First-principles data

HSE06 gives GaO (P63/mmc) a calculated minimum direct energy gap of 2.78 eV and a density of 5.17 g/cm³. HSE06 gives PbSc2Se4 (R-3m) a calculated minimum direct energy gap of 2.21 eV. HSE06 predicts that Ba2I6Sn (P-3m1) has a calculated minimum direct energy gap of 2.57 eV. HSE06 predicts that Ca7Zr3Sb2O18 (P1) has a calculated minimum direct energy gap of 5.39 eV. HSE06 gives Be2P2Sr (P-3m1) a calculated minimum direct energy gap of 1.77 eV. HSE06 gives Sr3In2P4 (Pnnm) a calculated minimum direct energy gap of 1.31 eV. HSE06 predicts that CdGa4Sb4S (R3m) has a calculated minimum direct energy gap of 0.76 eV. HSE06 predicts that Mn2NaO6Sc (P21/m) has a calculated minimum direct energy gap of 3.07 eV. HSE06 gives TlTaN2 (I-42d) a calculated minimum direct energy gap of 2.40 eV. HSE06 gives Ge2OsS2 (P21/c) a calculated minimum direct energy gap of 1.03 eV. HSE06 predicts that Ag2O13S4 (C2) has a calculated minimum direct energy gap of 5.19 eV. HSE06 gives CsF3Ru (P4/mmm) a calculated minimum direct energy gap of 2.81 eV and a density of 5.24 g/cm³. HSE06 predicts that ClF5Sc2 (Cmmm) has a calculated minimum direct energy gap of 6.10 eV. HSE06 gives Cu(OH)Cl (P21/c) a calculated minimum direct energy gap of 3.33 eV. HSE06 gives Ca2CdMgS4 (R-3m) a calculated minimum direct energy gap of 4.07 eV. HSEsol predicts that KSbSn (P63mc) has a calculated minimum direct energy gap of 0.77 eV, a density of 4.35 g/cm³ and an energy relative to competing phases of -39 meV/atom.